Computed values

DFT (PBEsol) gives a SnS-type SnSiSeTe monolayer in which Si and Se sit on the upper side and Sn and Te on the lower side (diagonal polar distortion, relaxed lattice parameters) (remark: not checked against measurements; the gap closes away from the polar form, so it's sensitive to the k-mesh) an E − E_polar of 45.19 meV per 4-atom cell.
optB88-vdW on rev-vdW-DF2 geometries predicts that an ordered monolayer of the phosphonic acid C18H39O3P (R-PO(OH)2 → RPO3H* + H*, R = octadecyl, H* on a surface anion) on unpassivated (010) face of β-Ga2O3 (surface density 4.37 molecules per nm², 3 in each cell) (remark: this kind of calculation missed its lab check; such changes were mostly too negative; protons moved, so the layer isn't quite the equation's product) has a ΔWF upon coating (vacuum-level offset, band bending not included) of -1.12 eV.